Task: estimate the r2SCAN+rVV10 result for a neutral Ta vacancy in K3Ta2FeO9 (P-3m1) (30-atom cell, from the pure elements).
Answer: ΔE$_f$ 16.45 eV

Task: estimate the r²SCAN result for a neutral vacancy on the Ni sublattice in ScNi$_2$P$_2$ (P$\bar{3}$m1, no. 164) (30-atom supercell, elemental reference states).
Answer: ΔE$_f$ 1.67 eV

Task: estimate the r2SCAN+D4 result for a neutral vacancy on the Au sublattice (site 2 of 4) in Au$_7$Ag$_3$ (P$\bar{1}$, no. 2) (30-atom simulation cell, Ag-rich chemical potentials) (remark: doubtful: it includes the strain energy of another functional's geometry).
Answer: ΔE$_f$ 0.84 eV

Task: estimate the r²SCAN result for a neutral vacancy on the Ba sublattice in BaAlSiF (P4/nmm, no. 129) (32-atom supercell, elemental reference states) (remark: doubtful).
Answer: ΔE$_f$ 5.04 eV

Q: What does PET-OMAD-S (machine-learned potential) give for a neutral native Ga interstitial in Sc$_5$Ga$_2$Si (Fmmm, no. 69) (32-atom supercell, elemental reference states)?
A: The ΔE$_f$ is 0.81 eV.

Q: What does r2SCAN+SOC give for a neutral vacancy on the Sn sublattice (site 2 of 4) in AuCu$_5$Sn$_4$ (P1, no. 1) (30-atom supercell, elemental reference states) (remark: doubtful: it includes the strain energy of another functional's geometry)?
A: The ΔE$_f$ is -0.29 eV.

Task: estimate the PBEsol result for a neutral S antisite on the Se site (site 1 of 2) in a sheet of Hf$_3$S$_3$Se$_2$Te (27-atom supercell, elemental reference states).
Answer: ΔE$_f$ -0.45 eV

Task: estimate the optPBE-vdW result for a neutral vacancy on the Nb sublattice (next to 4 Al, 6 Nb and 4 W) in Nb$_5$W$_4$Al (P4/mmm, no. 123) (40-atom supercell, elemental reference states) (remark: doubtful: it includes the strain energy of another functional's geometry).
Answer: ΔE$_f$ 2.29 eV

Q: What does PBEsol give for a neutral Cu-on-Co antisite (next to 6 Co, 4 Cu and 2 Ni) in Co4NiCu3 (R-3m) (32-atom cell, from the pure elements)?
A: The ΔE$_f$ is 0.09 eV.

Task: estimate the r2SCAN+SOC result for a neutral Pt vacancy in SrMgPt2Sn (I-4m2) (25-atom cell, from the pure elements) (remark: doubtful: it includes the strain energy of another functional's geometry).
Answer: ΔE$_f$ 2.09 eV

Task: estimate the HSE06 result for a neutral native P interstitial in Ba$_2$Pd$_6$SiP (R$\bar{3}$m, no. 166) (30-atom supercell, elemental reference states) (remark: doubtful: it includes the strain energy of another functional's geometry).
Answer: ΔE$_f$ 0.40 eV

Task: estimate the MS-PBEl result for a neutral vacancy on the Se sublattice in CuAl$_2$Se$_4$ (P$\bar{4}$2m, no. 111) (28-atom supercell, elemental reference states) (remark: doubtful: it includes the strain energy of another functional's geometry).
Answer: ΔE$_f$ 1.51 eV

Task: estimate the r²SCAN result for a neutral vacancy on the O sublattice (site 4 of 6) in SnTaNbO$_6$ (Cm, no. 8) (27-atom supercell, elemental reference states).
Answer: ΔE$_f$ 5.06 eV

Task: estimate the vdW-DF-cx result for a neutral vacancy on the Sr sublattice in Sr$_2$IrPdO$_6$ (P$\bar{1}$, no. 2) (30-atom supercell, elemental reference states) (remark: doubtful: it includes the strain energy of another functional's geometry).
Answer: ΔE$_f$ 7.93 eV

Q: What does r²SCAN give for a neutral Se vacancy in Pb7S5Se2 (P-1) (28-atom cell, from the pure elements) (remark: doubtful)?
A: The ΔE$_f$ is 2.39 eV.

Task: estimate the r2SCAN+rVV10 result for a neutral Rh antisite on the Na site in NaRhSe$_2$ (R$\bar{3}$m, no. 166) (28-atom supercell, elemental reference states) (remark: doubtful: it includes the strain energy of another functional's geometry).
Answer: ΔE$_f$ 3.37 eV